tetragonal CoIr₂Si₆ (I4/mmm) was studied in PW91, where its density of states within about 0.2 eV of the Fermi energy equals 0.350 states/eV per atom.

Within PBEsol+U, hexagonal AlInO₂Ti₄ (P-6m2) (biaxially strained by +1.6% in the (10-10) plane) is found to have a density of states within about 0.2 eV of the Fermi energy of 0.677 states/eV per atom.

Within LDA, trigonal HfMoSe₃Te (P3m1) is found to have a density of states within about 0.2 eV of the Fermi energy of 0.337 states/eV per atom.

trigonal C₃Si₂Ta (P3m1) ((0001) in-plane biaxial strain of +1%, no out-of-plane cell relaxation) was studied in r2SCAN, where its density of states within about 0.2 eV of the Fermi energy equals 0.329 states/eV per atom.